DFT results

Within PET-MAD-S 1.6 (machine-learned potential), F_{i}^{0} in TaW4S9Te (R3m) (45 atoms per supercell, pure elements as reference) (remark: doubtful: it includes the strain energy of another functional's geometry) is found to have a ΔEf of -0.71 eV. Within DFT-LDA, Sc3PtNi2 (P4/mmm) is found to have a DOS near EF (about ±0.4 eV) of 0.679 states/eV per atom. Within r²SCAN, a neutral Ag vacancy in BaLa3Ag4 (P4/mmm) (32-atom cell) is found to have an average outward displacement of the defect's nearest neighbors of 0.006 Å and a maximum atomic displacement in the host lattice of 0.202 Å. Within r²SCAN, TiIr2Ga (100) (I4/mmm) (8.1-Å-thick slab) is found to have an avg. NN distance rNN of 2.589 Å, a distance between the top and bottom atomic planes of the slab of 6.830 Å and a smallest interatomic separation of 2.509 Å. Within HISS, Hg_{i}^{0} in MgCd2HgS4 (Pm) (32 atoms/cell) is found to have a calculated largest spacing between adjacent energy levels near the Fermi level of 2.132 eV and a calculated ε(lowest unoccupied) − ε(highest occupied) of 2.132 eV. Within DFT-LDA, monoclinic Ba2BiSbO6 (010) (9.0-Å-thick slab) is found to have an electron affinity χ of 4.05 eV. Within vdW-DF3-opt1, the (110) surface of YScIrZn (F-43m) (4.7 Å film) (remark: doubtful: it includes the strain energy of another functional's geometry) is found to have a surface energy of 1.23 J/m2. HfZr5FeNi (Fmm2) was studied in SOGGA (remark: doubtful: it includes the strain energy of another functional's geometry), where its mixing enthalpy with respect to I4/mmm Hf6FeNi and I4/mmm Zr6FeNi equals 9.229 meV/atom.